Computed values

PW91 run on rhombohedral BaTiO3 [R3m] finished: relative energy vs. the Pm-3m polymorph = -10.30 meV atom⁻¹
vdW-DF run on orthorhombic Pd3Fe [Pmmn] (remark: doubtful: it includes the strain energy of another functional's geometry) finished: relative energy vs. the Pm-3m polymorph = -0.32 meV atom⁻¹
SevenNet-l3i5 (machine-learned potential) run on bcc Sn [Im-3m] finished: relative energy vs. the Pm-3m polymorph = 11.13 meV atom⁻¹
DFT (LDA) run on tetragonal LiNbO3 [P4/mbm] (remark: doubtful: it includes the strain energy of another functional's geometry) finished: relative energy vs. the Pm-3m polymorph = -76.43 meV atom⁻¹
DFT-PBE run on tetragonal SrSnO3 [P4/mbm] finished: relative energy vs. the Pm-3m polymorph = -26.71 meV atom⁻¹
SevenNet-l3i5 (machine-learned potential) run on tetragonal SnZrO3 [P4mm] finished: relative energy vs. the Pm-3m polymorph = -98.96 meV atom⁻¹
LAK run on tetragonal SrHfO3 (remark: doubtful: it includes the strain energy of another functional's geometry) finished: relative energy vs. the Pm-3m polymorph = -24.50 meV atom⁻¹
DFT-r2SCAN run on tetragonal NaNbO3 [P4/mbm] finished: relative energy vs. the Pm-3m polymorph = -18.60 meV atom⁻¹